First-principles data

crystal	symmetry	case	functional	remark	result
alpha-aluminum oxide	-	Cl(O)–Si(Al) center, defect charge of 0	r²SCAN	-	q_Bader(O) averaged over 2 atoms 1.7 Å from the defect center -1.69 e; Q_O (Bader, single atom at r = 2.2 Å from the defect centre) -1.69 e; q_Bader(O) averaged over 2 atoms 2.4 Å from the defect center -1.64 e; Q_Al (Bader, single atom at r = 2.6 Å from the defect centre) 2.49 e; Q_O (Bader, single atom at r = 2.8 Å from the defect centre) -1.67 e; Q_Al (Bader, single atom at r = 2.8 Å from the defect centre) 2.50 e
ordered Hf0.5Zr0.5O2	Pc, monoclinic	Y(Zr) center, polar orthorhombic, layer-by-layer Hf/Zr ordering on (001), defect charge -1	r²SCAN	-	Q_O (Bader, single atom at r = 3.5 Å from the defect centre) -1.33 e; Q_Zr (Bader, single atom at r = 3.5 Å from the defect centre) 2.67 e; Q_O (Bader, single atom at r = 3.6 Å from the defect centre) -1.32 e; Q_Hf (Bader, single atom at r = 3.7 Å from the defect centre) 2.64 e
monoclinic zirconium dioxide	P2_1/c, monoclinic	N(i) center, -1 charge state, on the oxygen site with 3 zirconium neighbors between 2.05 and 2.16 Å	r²SCAN	-	Q_O (Bader, single atom at r = 2.8 Å from the defect centre) -1.36 e; Q_O (Bader, single atom at r = 2.9 Å from the defect centre) -1.36 e; Q_O (Bader, single atom at r = 3.1 Å from the defect centre) -1.30 e; Q_Zr (Bader, single atom at r = 3.1 Å from the defect centre) 2.66 e; Q_O (Bader, single atom at r = 3.2 Å from the defect centre) -1.30 e; Q_O (Bader, single atom at r = 3.3 Å from the defect centre) -1.36 e
hydroxylated rutile SnO2(110), with 4.7 terminal OH and 4.7 bridging OH per nm²	-	surface O atom (bonded to H and Sn, and to Hf of the adsorbate; 0.1 Å above the adsorbate-free surface's top heavy atom) beside the adsorbed product of the step O-H* + HfCl4 → O-HfCl3* + HCl, adsorbed at an areal density of 0.78/nm²	r2SCAN on r2SCAN+rVV10 geometries	the product may have lower forms	ground-state Bader charge of O -1.29 e; Bader charge of O with the core hole (hole charge included) -1.00 e
bixbyite indium(III) oxide	Ia-3, cubic	Bi(In) center, 0 charge state, on the indium site with 6 oxygen neighbors between 2.13 and 2.23 Å	r²SCAN	-	q_Bader(O) averaged over 4 atoms 2.3 Å from the defect center -1.27 e; q_Bader(O) averaged over 2 atoms 2.4 Å from the defect center -1.28 e; q_Bader(In) averaged over 6 atoms 3.4 Å from the defect center 1.93 e; q_Bader(O) averaged over 2 atoms 3.9 Å from the defect center -1.29 e; Q_In (Bader, single atom at r = 3.9 Å from the defect centre) 1.93 e; Q_O (Bader, single atom at r = 4.8 Å from the defect centre) -1.29 e
clean TiN(100) surface	-	O atom (bonded to C, and to Ti of the surface; O-C 1.23 Å, O-surface Ti 2.13 Å) of intact adsorbed tricarbonyl(1,3-cyclohexadiene)ruthenium, adsorbed at an areal density of 0.86/nm²	r2SCAN on r2SCAN+rVV10 geometries	-	ground-state Bader charge of O -1.24 e; Bader charge of O with the core hole (hole charge included) -0.79 e; number of electrons gained by the adsorbate on core-hole formation from Bader analysis, which overestimates the charge transfer 0.80
α-cristobalite SiO2(101) with 4.9 Q³ silanols/nm²	-	O atom (in a molecule with no bond to the surface; bonded to C and Si; accepting an H bond from O) of intact adsorbed (3-aminopropyl)triethoxysilane, adsorbed at an areal density of 0.61/nm²	r2SCAN on r2SCAN+rVV10 geometries	-	ground-state Bader charge of O -1.38 e; Bader charge of O with the core hole (hole charge included) -0.79 e; number of electrons gained by the adsorbate on core-hole formation from Bader analysis, which overestimates the charge transfer 0.07
clean GaN(10-10) surface	-	O atom (in Cl2MoO2; bonded to Mo) of reacted MoO2Cl2 (split into ClMoO2 (on Ga and N) and Cl (on Ga)), adsorbed at an areal density of 1.01/nm²	r2SCAN on r2SCAN+rVV10 geometries	other products may be lower; less sure, as electrons probably drifted into a level that the hole pulls down	Bader charge of O with the core hole (hole charge included) -0.50 e; number of electrons gained by the adsorbate on core-hole formation from Bader analysis, which overestimates the charge transfer 0.45
hydroxylated monoclinic HfO2(001) surface (7.6 bridging OH/nm²)	-	surface O atom (bonded to 2 Hf, and to Sn of the adsorbate; 0.6 Å below the adsorbate-free surface's top heavy atom; one of 2 alike) beside the adsorbed product of the step O-H* + Sn(NMe2)4 → O-Sn(NMe2)3* + HNMe2, adsorbed at an areal density of 0.95/nm²	r2SCAN on r2SCAN+rVV10 geometries	the product may have lower forms	ground-state Bader charge of O -1.31 e; Bader charge of O with the core hole (hole charge included) -0.80 e; initial-state O 1s CLS range over like atoms (max − min) 0.18 eV
IGZO	P2/m, monoclinic	Sn(Ga)–O(i) center, row-ordered Ga/Zn, charge state -1	r²SCAN	-	Q_O (Bader, single atom at r = 5.5 Å from the defect centre) -1.31 e
beta-gallium(III) oxide	-	Vac(O)–H(i) center, +1 charge state, on the oxygen site with 3 gallium neighbors between 1.84 and 1.94 Å	r²SCAN	the H fills the vacancy	Q_O (Bader, single atom at r = 3.1 Å from the defect centre) -1.30 e; Q_O (Bader, single atom at r = 4.1 Å from the defect centre) -1.31 e
Si(100)-(2×1), with one Cl on each dimer atom	-	O atom (in Cl2MoO2; bonded to Mo) of reacted MoO2Cl2 (turned into Cl3MoO2 (with Cl from the slab, on Si)), coverage 0.85 per nm²	r2SCAN on r2SCAN+rVV10 geometries	other products may be lower	ground-state Bader charge of O -0.67 e
titanium disilicide	Cmcm, orthorhombic	V_Si–O complex, energetically most favorable Si site, O adjacent to 1 Si and 2 Ti	r²SCAN	-	q_Bader(O) -1.48 e; O Bader volume 11.6 Å³
clean (110) surface of molybdenum	-	O atom (in CO; bonded to C, and to 2 Mo of the surface; one of 2 alike) of the adsorbed product of the step Co(C5H5)(CO)* → Co(C5H5)* + CO* (earlier: CoCp(CO)2 dissociates at its bond to CO), adsorbed at an areal density of 0.89/nm²	r2SCAN on r2SCAN+rVV10 geometries	the product may have lower forms	ground-state Bader charge of O -1.20 e; Bader charge of O with the core hole (hole charge included) -0.79 e; number of electrons gained by the adsorbate on core-hole formation from Bader analysis, which overestimates the charge transfer 0.87; initial-state O 1s CLS range over like atoms (max − min) 0.07 eV
H/Ru(0001) (1 ML, fcc hollow)	-	O atom (in C2H2F3O2; bonded to H and C) of reacted CF3COOH (turned into C2H2F3O2 (with H from the slab, on Ru)), adsorbed at an areal density of 0.99/nm²	r2SCAN on r2SCAN+rVV10 geometries	other products may be lower	ground-state Bader charge of O -1.18 e; Bader charge of O with the core hole (hole charge included) -0.82 e; number of electrons gained by the adsorbate on core-hole formation from Bader analysis, which overestimates the charge transfer 0.39
clean (111) surface of rhodium	-	O atom (in C2CoNO3; bonded to N) of reacted Co(CO)3(NO) (split into C2CoNO3 (on Rh) and CO (on Rh)), adsorbed at an areal density of 1.01/nm²	r2SCAN on r2SCAN+rVV10 geometries	other products may be lower	ground-state Bader charge of O -0.46 e
bare Al(111)	-	O atom (bonded to H and C, and to Al of the surface) of intact adsorbed EtOH, coverage 0.91 per nm²	r2SCAN on r2SCAN+rVV10 geometries	-	ground-state Bader charge of O -1.33 e; Bader charge of O with the core hole (hole charge included) -1.28 e; number of electrons gained by the adsorbate on core-hole formation from Bader analysis, which overestimates the charge transfer 0.52
zinc oxide	-	Vac(O)–H(i) center, charge +1, atom: O with 4 Zn at 1.91 to 2.02 Å, 3.2 Å from the defect	r²SCAN	the H fills the vacancy	ground-state Bader charge of O -1.27 e; change in O Bader charge relative to the perfect crystal 0.00 e
monoclinic HfO2(010) between Mo(110) electrodes with 5.6 more O per nm²	-	O atom (bonded to 4 Hf at 2.12 to 2.31 Å; 4.3 Å into the monoclinic HfO2(010) from the electrode's outer plane) in a stack	r²SCAN	one small model of the interface	ground-state Bader charge of O -1.38 e; increase in electron population on the core-hole atom from states within about 1 eV of the Fermi energy 0.00
β-silicon nitride	-	O(N)–Vac(N) center, charge 0, on the N site with 3 Si at 1.73 Å and the N site with 3 Si at 1.73 to 1.74 Å, atom: O with 2 Si at 1.65 Å, part of the defect	r²SCAN	the vacancy's electrons may be shared out unevenly	ground-state Bader charge of O -1.64 e
Ir(111) with a quarter monolayer of O adsorbed at fcc hollows in a (2×2) pattern	-	surface O atom (bonded to Ir, and to B of the adsorbate; 0.8 Å above the adsorbate-free surface's top heavy atom) beside reacted B2H6 (split into B2H4 (on Ir and O) and 2 × H (on Ir)), adsorbed at an areal density of 0.98/nm²	r2SCAN on r2SCAN+rVV10 geometries	other products may be lower	ground-state Bader charge of O -1.25 e; Bader charge of O with the core hole (hole charge included) -0.83 e
TiN(111)–orthorhombic Hf0.5Zr0.5O2–TiN(111) sandwich structure with its oxygen content raised by 5.6 atoms/nm²	-	O atom (bonded to 2 Zr at 2.05 to 2.10 Å and 1 Hf at 2.10 Å; 2.9 Å from the defect's centre; 3.6 Å into the orthorhombic Hf0.5Zr0.5O2 from the electrode's outer plane that the polarization points away from) at an O vacancy (1.3 Å outside the electrode's outer plane that the polarization points away from) in a stack	r²SCAN	one small model of the interface; the oxide has a head-to-head domain wall	ground-state Bader charge of O -1.34 e; increase in electron population on the core-hole atom from states within about 1 eV of the Fermi energy 0.00
clean (111) surface of copper	-	O atom (bonded to O, and to 2 Cu of the surface; one of 2 alike) of intact adsorbed O3, adsorbed at an areal density of 1.14/nm²	r2SCAN on r2SCAN+rVV10 geometries	at best metastable, as a reacted form is lower	ground-state Bader charge of O -0.56 e; Bader charge of O with the core hole (hole charge included) -0.39 e; number of electrons gained by the adsorbate on core-hole formation from Bader analysis, which overestimates the charge transfer 0.71
W(110)/m-HfO2(010)/W(110) stack with 5.6 extra O atoms per nm²	-	O atom (bonded to 1 Al at 1.89 Å, 1 W at 2.01 Å and 1 Hf at 2.09 Å; bonded to the added Al; 2.0 Å into the monoclinic HfO2(010) from the electrode's outer plane) at Al on Hf's site (3.0 Å into the monoclinic HfO2(010) from the electrode's outer plane) in a stack	r²SCAN	one small model of the interface	ground-state Bader charge of O -1.38 e; increase in electron population on the core-hole atom from states within about 1 eV of the Fermi energy -0.02
clean MgO(100) surface	-	O atom (bonded to C, and to Mg of the surface; O-C 1.16 Å, O-surface Mg 2.35 Å; one of 2 alike) of intact adsorbed W(CO)6, adsorbed at an areal density of 0.71/nm²	r2SCAN on r2SCAN+rVV10 geometries	-	ground-state Bader charge of O -1.22 e; Bader charge of O with the core hole (hole charge included) -0.74 e; number of electrons gained by the adsorbate on core-hole formation from Bader analysis, which overestimates the charge transfer 0.15
clean NiSi(010) (Pnma setting, b the shortest axis)	-	O atom (bonded to C, and to Si of the surface; O-C 1.27 Å, O-surface Si 1.78 Å) of intact adsorbed W(CO)6, adsorbed at an areal density of 0.89/nm²	r2SCAN on r2SCAN+rVV10 geometries	the thin slab distorts; the surface is metastable, as it has a lower form; a bond of the surface opens	ground-state Bader charge of O -1.39 e; Bader charge of O with the core hole (hole charge included) -0.86 e; number of electrons gained by the adsorbate on core-hole formation from Bader analysis, which overestimates the charge transfer 0.70
bixbyite yttria	-	Vac(Y)–H(i) center, charge -2, on the Y site with 6 O at 2.25 to 2.33 Å, atom: O with 1 H at 0.98 Å and 3 Y at 2.33 to 2.42 Å, 1.0 Å from the defect	r²SCAN	-	ground-state Bader charge of O -1.45 e; change in O Bader charge relative to the perfect crystal 0.02 e
clean hexagonal La2O3(0001)	-	surface O atom (bonded to 3 La, and to Hf of the adsorbate; 0.5 Å above the adsorbate-free surface's top heavy atom) beside the adsorbed product of the step HfCl4 → HfCl3* + Cl*, adsorbed at an areal density of 0.83/nm²	r2SCAN on r2SCAN+rVV10 geometries	the product may have lower forms	ground-state Bader charge of O -1.34 e
(2×1)-reconstructed Si0.5Ge0.5(100) with each dimer atom capped by a single H	-	O atom (in O2; bonded to O, and to Ge of the surface) of reacted O3 (split into O (on Si) and O2 (on Ge and Si)), adsorbed at an areal density of 0.82/nm²	r2SCAN on r2SCAN+rVV10 geometries	one random arrangement of the alloy; other products may be lower; less sure, as electrons probably drifted into a level that the hole pulls down	Bader charge of O with the core hole (hole charge included) -0.34 e; number of electrons gained by the adsorbate on core-hole formation from Bader analysis, which overestimates the charge transfer 0.49